{"compound": "ZrSnCl6", "space_group": "P-31c, #163", "method": "r²SCAN+rVV10", "CBM effective mass [m0]": 15.00}
{"compound": "NaAgCu2Cl4", "space_group": "I-42m, #121", "method": "r2SCAN", "CBM effective mass [m0]": 0.36}
{"compound": "Tl4BiPa3O12", "space_group": "Im-3m, #229", "method": "r2SCAN", "CBM effective mass [m0]": 0.73}
{"compound": "monoclinic strontium zinc tungstate", "method": "r2SCAN", "CBM effective mass [m0]": 2.30}
{"compound": "Rb4KReO6", "space_group": "C2/m", "method": "r2SCAN", "CBM effective mass [m0]": 1.60}
{"compound": "KHgCl3", "space_group": "C2/m, #12", "method": "r²SCAN+rVV10", "CBM effective mass [m0]": 0.56}
{"compound": "TlPSe2S", "space_group": "Immm, #71", "method": "r²SCAN+rVV10", "CBM effective mass [m0]": 0.80}
{"compound": "CuAl5Se8", "space_group": "P-42m", "method": "r2SCAN", "CBM effective mass [m0]": 0.27}
{"compound": "NaCaAlSi2O7", "space_group": "Cmm2, #35", "method": "r2SCAN", "CBM effective mass [m0]": 0.48}
{"compound": "GdInPo2", "space_group": "R-3m, #166", "method": "r²SCAN+rVV10", "CBM effective mass [m0]": 0.63}
{"compound": "Na2Ga2GeS6", "space_group": "Fdd2", "method": "r2SCAN", "CBM effective mass [m0]": 1.10}
{"compound": "Sr2LaMoO6", "space_group": "C2/m, #12", "method": "r²SCAN+U", "CBM effective mass [m0]": 1.30}
{"compound": "Na2Cm2Ti3O10", "space_group": "I4/mmm", "method": "r2SCAN", "CBM effective mass [m0]": 0.66}
{"compound": "C18H16ClNO", "space_group": "P21, #4", "method": "r²SCAN+rVV10", "CBM effective mass [m0]": 2.40}
{"compound": "CsLa3CBr6", "space_group": "C2/m, #12", "method": "r²SCAN+rVV10", "CBM effective mass [m0]": 3.10}
{"compound": "Cs2KNbBr6", "space_group": "C2/m, #12", "method": "r²SCAN+rVV10", "CBM effective mass [m0]": 4.10}
{"compound": "Rb2LiPCl6", "space_group": "Fm-3m, #225", "method": "r²SCAN+rVV10", "CBM effective mass [m0]": 0.67}
{"compound": "Cd2O(OH)2", "space_group": "P-3m1, #164", "method": "r²SCAN+rVV10", "CBM effective mass [m0]": 0.27}
{"compound": "LiMnPaS4", "space_group": "Imma, #74", "method": "r2SCAN", "CBM effective mass [m0]": 6.40}
{"compound": "C24H30Cd2N2O10", "space_group": "P-1, #2", "method": "r²SCAN+rVV10", "CBM effective mass [m0]": 4.40}
{"compound": "SnSbS2Br", "space_group": "P21/m, #11", "method": "r²SCAN+rVV10", "CBM effective mass [m0]": 0.34}
{"compound": "CdGeI4", "space_group": "C2/m, #12", "method": "r²SCAN+rVV10", "CBM effective mass [m0]": 0.56}
{"compound": "Sr2YNbO6 (strontium yttrium niobate)", "space_group": "Fm-3m, #225", "method": "r2SCAN", "CBM effective mass [m0]": 0.75}
{"compound": "antifluorite lithia", "method": "r2SCAN", "CBM effective mass [m0]": 0.52}